BLYP predicts that rock-salt PSn (Fm-3m) (remark: doubtful: it includes the strain energy of another functional's geometry) has a formation energy of 0.16 eV per atom. PBE+D3 gives Cd5SnS2Se4 (P3m1) (remark: doubtful) a hole effective mass mh* harmonically averaged over directions of 1.860 m_e. DFT-LDA predicts that ordered W0.25Mo0.75N (P-6m2) (-4.5% uniaxial deformation along [0001]) has a volume of 9.6 Å³ per atom. PBE+D3 predicts that ordered In0.4Ga0.6As (C2) has a volume of 25.9 Å³ per atom. DFT (PBE) gives AgAuBiPd (R-3m) (at 5 gigapascals) a volume of 18.9 Å³ per atom. r2SCAN meta-GGA predicts that MoO6Se (Cmmm) has a formation energy of -1.05 eV per atom. SevenNet-l3i5 (machine-learned potential) gives MgZnO2 (P3m1) a Hill-averaged shear modulus GH of 42.77 GPa, a Young's modulus E in the Hill approximation of 114.7 GPa and an energy per atom referenced to the Pmn21 structure of -17.18 meV atom⁻¹. DFT-LDA gives Si4TaTi3 (Pmmm) (+0.8% biaxial strain parallel to (001)) an average DOS within approximately ±0.2 eV of the Fermi level of 0.598 states/eV per atom, an E_strain of 0.924 meV atom⁻¹ and an average in-plane normal stress (+ tensile, − compressive) of 1.262 GPa. SevenNet-0 (machine-learned potential) predicts that Au2Mg (Fd-3m) (remark: without LO-TO splitting) has an ω_max(Γ) of 224 1/cm. GFN1-xTB (tight binding) gives ordered Ga0.5Al0.25In0.25As0.75Sb0.25 (Pmm2) (-4.5% equibiaxial strain in (010), other strain components zero) an E_strain of 49.98 meV atom⁻¹ and an average in-plane normal stress (+ tensile, − compressive) of -7.686 GPa. MACE-MPA-0 (machine-learned potential) gives C2Mo (I4/mmm) a lowest Γ-point phonon frequency excluding acoustic modes (imaginary reported as negative) of -130.5 1/cm. r2SCAN meta-GGA gives hexagonal La2O3 (+1.6% biaxial strain parallel to (0001)) a hole effective mass mh* harmonically averaged over directions of 1.786 m_e, an E_strain of 5.584 meV atom⁻¹ and an average in-plane normal stress (+ tensile, − compressive) of 3.450 GPa.